Task: estimate the GGA-PBEsol result for substitutional Zn on the Ni site in Ir-Co-Ni-Al compound IrCo$_2$NiAl$_4$ [P4/mmm, No. 123] (1 in 4).
Answer: density of states within about 0.4 eV of the Fermi level 0.395 states/eV per atom, spin polarisation near the Fermi level 7.61 % and largest spin moment on one atom 0.487 μB

Q: What does LAK give for a neutral Li interstitial in rock-salt YN [Fm$\bar{3}$m, No. 225] (32-atom cell) (remark: doubtful)?
A: The net spin moment of the cell is 0.001 μB and the largest spin moment on one atom is 0.000 μB.